Calculations on orthorhombic MnFe₂PdNi₂ (space group Pmmm, orthorhombic) (at 4.5 GPa) with DFT-PBEsol yield a largest Pd–ligand distance in the first coordination shell of 2.583 Å and a relative change in volume ΔV/V_0 of -2.245 %.
Calculations on orthorhombic Zr₂PdSi₂ (space group Immm, orthorhombic) with DFT-r2SCAN yield a largest Pd–ligand distance in the first coordination shell of 2.436 Å.
With r2SCAN+rVV10, we obtain for monoclinic TaPdTe₄ (space group Cm, monoclinic) (+1% biaxial strain in the (100) plane) a largest Pd–ligand distance in the first coordination shell of 3.246 Å and a lattice strain Δd/d_0 of the (100) planes of -1.250 %.
Calculations on orthorhombic VPd₂ (space group Immm, orthorhombic) (-2% biaxial strain in the (010) plane) with DFT-r2SCAN yield a largest Pd–ligand distance in the first coordination shell of 2.729 Å and a lattice strain Δd/d_0 of the (010) planes of 2.720 %.
With DFT-r2SCAN, we obtain for orthorhombic Ba₂RhPdSn₄ (space group Amm2, orthorhombic) a largest Pd–ligand distance in the first coordination shell of 2.784 Å.
Calculations on Fe2Pt2PdNi2 (space group C2/m) (+0.5% uniaxial strain along [001]) with DFT-PBEsol yield a largest Pd–ligand distance in the first coordination shell of 2.677 Å and a mean lateral strain ε_lat of -0.181 %.
With DFT-r2SCAN, we obtain for orthorhombic Y₂Pt₃Pd₃ (space group Pmmm, orthorhombic) (+3% biaxial strain in the (001) plane) a largest Pd–ligand distance in the first coordination shell of 2.970 Å and a lattice strain Δd/d_0 of the (001) planes of -3.686 %.
Calculations on RePd6Au2 (space group C2/m) (-0.5% biaxial strain in the (010) plane) with DFT-r2SCAN yield a largest Pd–ligand distance in the first coordination shell of 2.919 Å and a lattice strain Δd/d_0 of the (010) planes of 0.697 %.
Calculations on TaTiNb5Pd (space group Immm) (-2.4% uniaxial strain along [100]) with DFT-r2SCAN yield a largest Pd–ligand distance in the first coordination shell of 2.821 Å and a mean lateral strain ε_lat of 1.018 %.
With DFT-r2SCAN, we obtain for triclinic ordered PdSe₀.₈₇₅S₀.₁₂₅ (space group P1, triclinic) (at 3 GPa) a largest Pd–ligand distance in the first coordination shell of 2.469 Å and a relative change in volume ΔV/V_0 of -2.611 %.
Calculations on orthorhombic Pd₅Ni₄ (space group Immm, orthorhombic) (-2% uniaxial strain along [100]) with DFT-r2SCAN yield a largest Pd–ligand distance in the first coordination shell of 2.779 Å and a mean lateral strain ε_lat of 0.693 %.
With DFT-r2SCAN, we obtain for orthorhombic PdSn₃ (space group Pmmn, orthorhombic) (-1% biaxial strain in the (001) plane) a largest Pd–ligand distance in the first coordination shell of 2.800 Å and a lattice strain Δd/d_0 of the (001) planes of 1.092 %.
Calculations on orthorhombic Co₂Pd₆Ni (space group Fmmm, orthorhombic) (-0.75% biaxial strain in the (001) plane) with DFT-r2SCAN yield a largest Pd–ligand distance in the first coordination shell of 2.831 Å and a lattice strain Δd/d_0 of the (001) planes of 0.956 %.
With DFT-r2SCAN, we obtain for PdSnTeSe3 (space group P21) (+2% uniaxial strain along [010]) a largest Pd–ligand distance in the first coordination shell of 2.817 Å and a mean lateral strain ε_lat of -0.692 %.
Calculations on orthorhombic RuPdNi₂B₂ (space group Fmm2, orthorhombic) (-2.4% biaxial strain in the (010) plane) with DFT-r2SCAN yield a largest Pd–ligand distance in the first coordination shell of 2.797 Å and a lattice strain Δd/d_0 of the (010) planes of 2.196 %.
Calculations on monoclinic PdNb₂S₆ (space group C2/m, monoclinic) (+2% uniaxial strain along [010]) with r2SCAN+D3(BJ) yield a largest Pd–ligand distance in the first coordination shell of 2.338 Å and a mean lateral strain ε_lat of -0.382 %.
Calculations on orthorhombic Mg₃PdAu₅Zn₃ (space group Imm2, orthorhombic) (+1% uniaxial strain along [100]) with DFT-r2SCAN yield a largest Pd–ligand distance in the first coordination shell of 2.755 Å and a mean lateral strain ε_lat of -0.397 %.
Calculations on orthorhombic Pd₂B (space group Pnnm, orthorhombic) with DFT-r2SCAN yield a largest Pd–ligand distance in the first coordination shell of 2.137 Å.
Calculations on orthorhombic BaPdRhGe₂ (space group F222, orthorhombic) (at 0.5 GPa) with DFT-r2SCAN yield a largest Pd–ligand distance in the first coordination shell of 2.511 Å and a relative change in volume ΔV/V_0 of -0.861 %.
Calculations on orthorhombic Ti₃Pd₂PtGe₂Si (space group Amm2, orthorhombic) (+1% uniaxial strain along [001]) with DFT-r2SCAN yield a largest Pd–ligand distance in the first coordination shell of 2.494 Å and a mean lateral strain ε_lat of -0.346 %.
Calculations on orthorhombic Co₃Pd₄Ni (space group Pmm2, orthorhombic) (-1% uniaxial strain along [010]) with DFT-PBEsol yield a largest Pd–ligand distance in the first coordination shell of 2.706 Å and a mean lateral strain ε_lat of 0.306 %.
With DFT-r2SCAN, we obtain for orthorhombic HfPdSi (space group Pnma, orthorhombic) (-1.5% biaxial strain in the (001) plane) a largest Pd–ligand distance in the first coordination shell of 3.107 Å and a lattice strain Δd/d_0 of the (001) planes of 1.117 %.
With DFT-r2SCAN, we obtain for VPdAu (space group Pmmm) (-2% uniaxial strain along [001]) a largest Pd–ligand distance in the first coordination shell of 2.808 Å and a mean lateral strain ε_lat of 0.660 %.
Calculations on orthorhombic RePd₅ (space group Cmmm, orthorhombic) (-2.4% biaxial strain in the (001) plane) with DFT-r2SCAN yield a largest Pd–ligand distance in the first coordination shell of 2.841 Å and a lattice strain Δd/d_0 of the (001) planes of 2.759 %.
With DFT-r2SCAN, we obtain for orthorhombic PtPd₃Ni₂Si₃ (space group Amm2, orthorhombic) (-0.75% biaxial strain in the (001) plane) a largest Pd–ligand distance in the first coordination shell of 2.873 Å and a lattice strain Δd/d_0 of the (001) planes of 0.924 %.
Calculations on orthorhombic Hf₅Pd (space group Cmmm, orthorhombic) (+1% uniaxial strain along [100]) with DFT-r2SCAN yield a largest Pd–ligand distance in the first coordination shell of 2.979 Å and a mean lateral strain ε_lat of -0.291 %.
With DFT-r2SCAN, we obtain for monoclinic HfTi₂PdNi₃P₄ (space group Pm, monoclinic) (+1% biaxial strain in the (001) plane) a largest Pd–ligand distance in the first coordination shell of 3.034 Å and a lattice strain Δd/d_0 of the (001) planes of -0.739 %.
Calculations on Fe3Co4Pd (space group Pm) (+1.5% biaxial strain in the (001) plane) with DFT-PBEsol yield a largest Pd–ligand distance in the first coordination shell of 3.029 Å and a lattice strain Δd/d_0 of the (001) planes of -2.265 %.
Calculations on monoclinic PdPt₄ (space group C2/m, monoclinic) (at 12 GPa) with DFT-r2SCAN yield a largest Pd–ligand distance in the first coordination shell of 2.752 Å and a relative change in volume ΔV/V_0 of -4.120 %.
With DFT-r2SCAN, we obtain for monoclinic Pd₄AuCuSn₄ (space group Pm, monoclinic) (+1.2% uniaxial strain along [010]) a largest Pd–ligand distance in the first coordination shell of 3.065 Å and a mean lateral strain ε_lat of -0.412 %.
With DFT-r2SCAN, we obtain for MnP-type PdSi (space group Pnma) (+0.75% uniaxial strain along [010]) a largest Pd–ligand distance in the first coordination shell of 2.913 Å and a mean lateral strain ε_lat of -0.266 %.
Calculations on orthorhombic CaCu₃PdZn₂ (space group Fmm2, orthorhombic) (-1.6% biaxial strain in the (001) plane) with DFT-r2SCAN yield a largest Pd–ligand distance in the first coordination shell of 3.032 Å and a lattice strain Δd/d_0 of the (001) planes of 1.500 %.